Computed values

SrPbSe2 (space group P4/mmm) by PBEsol -> θ_D from the mean sound velocity 220.8 K
Zn3AsClI2 (space group Pm) by PBEsol -> θ_D from the mean sound velocity 179.1 K
In2SSe2 (space group Imm2) by PBEsol -> θ_D from the mean sound velocity 176.8 K
Ca2O2Cl3 (space group C2/m) by HSE06 -> θ_D from the mean sound velocity 253.5 K
LiIrTe2 (space group R-3m) by BEEF-vdW -> θ_D from the mean sound velocity 187.2 K
ZrRu2Zn (space group P4/mmm) by BEEF-vdW -> θ_D from the mean sound velocity 357.3 K
AgPSe (space group Pnma) by PBEsol -> θ_D from the mean sound velocity 207.8 K
SrLa (space group P-6m2) by PBEsol -> θ_D from the mean sound velocity 143.8 K
KNaZnTe2 (space group I-4m2) by PBEsol -> θ_D from the mean sound velocity 147.9 K
Ta2VCo2Mo (space group C2/m) by HSE06 -> θ_D from the mean sound velocity 399.1 K
Ni2CuIn (space group P4/mmm) by PBEsol -> θ_D from the mean sound velocity 387.9 K
Ca2Zn2O2SeTe (space group P3m1) by PBEsol -> θ_D from the mean sound velocity 303.5 K